Compound & Space group & Method & Remark & Magnetic moment [μB/atom] \\
\hline
triclinic LiPd$_{72}$Si$_{23}$ & #1 & r2SCAN meta-GGA & - & 0.00 \\
monoclinic Fe$_2$P$_5$O$_{16}$ & #13 & r2SCAN meta-GGA & - & 0.00 \\
Sr5Sn2P6 & Pbam & HSE06 hybrid DFT & - & 0.00 \\
monoclinic Ti$_{16}$Si$_{31}$As & #5 & r2SCAN meta-GGA & - & 0.00 \\
rhombohedral Pt$_2$Se$_3$ & #166 & vdW-DF-cx & - & 0.00 \\
triclinic NiGa$_8$Sn$_7$F$_{40}$ & #1 & r2SCAN meta-GGA & the magnetic order is undecided & 0.04 \\
cubic Pa$_3$Sb$_4$ & #220 & r²SCAN+rVV10 & - & 0.43 \\
CdP4 & P21/c & r²SCAN+rVV10 & - & 0.00 \\
LuMn6Al6 & Imm2 & r2SCAN meta-GGA & - & 0.00 \\
Sc4Ru3Ga & R-3m & r2SCAN meta-GGA & - & 0.00 \\
Ba5Zn6 & Cmmm & r2SCAN meta-GGA & - & 0.00 \\
rhombohedral HfAl$_8$C$_7$ & #166 & HSE06 hybrid DFT & - & 0.00 \\
orthorhombic Ga$_8$Ge & #69 & r²SCAN+rVV10 & - & 0.00 \\
tetragonal YAu$_2$Si$_2$ & #139 & DFT-LDA & - & 0.00 \\
monoclinic YMg$_5$Pd$_6$ & #10 & r2SCAN meta-GGA & - & 0.00 \\
orthorhombic HfCoP & #62 & r2SCAN meta-GGA & - & 0.00 \\
monoclinic Cu$_2$ZnSiTe$_2$S$_2$ & #5 & r2SCAN meta-GGA & - & 0.00 \\
orthorhombic CrSn$_7$O$_{16}$ & #71 & r²SCANh & - & 0.00 \\
tetragonal Cu$_3$FeS$_4$ & #121 & HSE06 hybrid DFT & - & 0.38 \\
tetragonal Pd$_2$Zn & #139 & r2SCAN meta-GGA & - & 0.00 \\
orthorhombic CaBiVO$_5$ & #61 & r2SCAN meta-GGA & - & 0.00 \\
monoclinic Ca$_4$Fe$_9$O$_{17}$ & #5 & HSE06 hybrid DFT & the magnetic order is undecided & 0.47 \\
tetragonal In$_2$MoO$_6$ & #136 & HSE06 hybrid DFT & - & 0.00 \\
orthorhombic MgRu$_2$Si & #63 & r2SCAN meta-GGA & - & 0.00 \\